First-principles data

compound  space group  case  method  remark  result
α-cristobalite SiO2(101) with 4.9 single silanols per nm²  -  O atom (in C10H28GeO2SbSi2; bonded to C and Ge; accepting an H bond from O; one of 2 alike) of the adsorbed product of the step O-Ge(OEt)3* + Sb(SiMe3)3 → O-Ge(OEt)2(Sb(SiMe3)2)* + SiMe3(OEt) (earlier: Ge(OEt)4 binds at O-H and loses OEt as EtOH), coverage 0.61 per nm²  r²SCAN on r²SCAN+rVV10 geometries  the product may have lower forms  initial-state Bader charge of O (no core hole) -1.19 e
monoclinic HfO2  P21/c  Lu on Hf's site next to W on Hf's site, charge +1  r2SCAN  -  net Bader charge of one oxygen atom located 3.1 Å from the center of the defect, for the higher-valued of 2 kinds of site there -1.28 e; net Bader charge of one oxygen atom located 3.3 Å from the centre of the defect -1.27 e; net Bader charge of one hafnium atom located 3.3 Å from the centre of the defect 2.67 e; net Bader charge of one oxygen atom located 3.4 Å from the centre of the defect -1.36 e; net Bader charge of one oxygen atom located 3.7 Å from the centre of the defect -1.29 e; net Bader charge of one oxygen atom located 3.9 Å from the centre of the defect -1.36 e
bare amorphous Al2O3  -  O atom (bonded to H and C; donating an H bond to O) of intact adsorbed acetic acid, coverage 0.90 per nm²  r²SCAN on r²SCAN+rVV10 geometries  one small patch, and a learned potential made the glass; at best metastable, as a reacted form is lower  initial-state Bader charge of O (no core hole) -1.23 e; final-state Bader charge of O, including the core-hole charge -0.71 e; ΔN_Bader of the adsorbate (core-hole state minus ground state, overestimates charge transfer) 0.16
(0001) face of hexagonal-phase La2O3 after hydroxylation, with OH at an areal density of 10.0 nm⁻²  -  surface O atom (bonded to H and 2 La, and to Al of the adsorbate; 0.2 Å above the adsorbate-free surface's top heavy atom) beside the adsorbed product of the step O-AlCl2* + H2O → O-AlCl(OH)* + HCl (earlier: AlCl3 monomer binds at O-H and loses Cl as HCl), surface concentration Γ = 0.83 nm⁻²  r²SCAN on r²SCAN+rVV10 geometries  one of several forms of this termination; the surface is metastable, as it has a lower form; the product may have lower forms  initial-state Bader charge of O (no core hole) -1.45 e
bare wurtzite ZnO(10-10) surface  -  surface O atom (bonded to H and 3 Zn; level with the adsorbate-free surface's top heavy atom) beside the adsorbed product of the step N2H4 → NHNH2* + H* (N2H4 dissociates at a bond to H), surface concentration Γ = 0.75 nm⁻²  r²SCAN on r²SCAN+rVV10 geometries  the product may have lower forms  initial-state Bader charge of O (no core hole) -1.31 e; final-state Bader charge of O, including the core-hole charge -1.02 e
monoclinic ZrO2  -  beryllium-for-zirconium substitution, q = 0  r2SCAN  metastable, as the same atoms form a lower defect  net Bader charge of one oxygen atom located 4.3 Å from the centre of the defect -1.35 e; net Bader charge of one oxygen atom located 5.9 Å from the centre of the defect -1.34 e